Simulation summary

Calculations on a P interstitial defect in Zr₅O₂N₅ (space group C2/m, #12) with r2SCAN meta-GGA yield a binding energy of a single interstitial P atom of -3.34 eV, a ΔV_rel(P_i) of 11.0 Å³ and a M_tot(host cell + one P atom) − M_tot(host cell) of 0.00 μ_B.
With a hydrogen-like model (on r2SCAN+rVV10's band mass), we obtain for a Se-on-Ge antisite in ordered GeTe₀.₈₇₅Se₀.₁₂₅ (space group R3m, #160) (remark: a hydrogen-like estimate) a defect acceptor level above the VBM (DD-RSH-CAM) of 0.00 eV and a min(E_T − E_V, E_C − E_T) for the deepest defect level in DD-RSH-CAM of 0.00 eV.
Calculations on the (100) surface of Ti2Ga2Al (space group P4/m) with r2SCAN+rVV10 yield an E_vac − E_F of 4.53 eV.
With r2SCAN meta-GGA, we obtain for CaRh₆SiSb₃ (space group P6̄m2, #187) a shear modulus of elasticity of 72 GPa and an elastic modulus of 189 GPa.
With r2SCAN meta-GGA, we obtain for Sr4Ir6O19 (space group I23) a total magnetic moment per atom of 0.00 Bohr magnetons per atom.
Calculations on ZnHfO₃ (space group R3̄c, #167) with r2SCAN meta-GGA yield a mass per unit volume of 8.21 g/cm^3, an energy above the convex hull of competing phases of 79 meV per atom and a cohesive energy of the solid of 6.13 eV per atom.
With r2SCAN+D4, we obtain for TbBi₂O₄Br (space group P4/mmm, #123) a shear modulus of elasticity of 44 GPa and an elastic modulus of 111 GPa.
Calculations on SrCa₂Mg (space group P4mm, #99) with r2SCAN meta-GGA yield a total magnetic moment per atom of 0.00 Bohr magnetons per atom.